Simulation summary

Task: estimate the PBEsol on r²SCAN geometries result for interstitial Co in amorphous Ta2O5 (charge +2, mean over cells) (remark: not checked against measurements; a learned potential made the glass).
Answer: barrier for 10 Å migration out of its deepest site 1.34 eV

Q: What does DD-PBE0 on r²SCAN geometries give for an extra Ti atom in amorphous Si3N4 (charge 0, mean over cells) (remark: not checked against measurements; a learned potential made the glass; the guest binds to a flaw of the glass in some cells; a lower path may be missing; charge or spin leaves the guest in some cells)?
A: The barrier for 10 Å migration out of its deepest site is 4.12 eV.

Task: estimate the DD-PBE0 on r²SCAN geometries result for one Sr interstitial in phosphorus-doped silica glass with one P per eight Si (charge +2, mean over cells) (remark: not checked against measurements; the glass is a bond-switching model).
Answer: barrier for 10 Å migration out of its deepest site 1.99 eV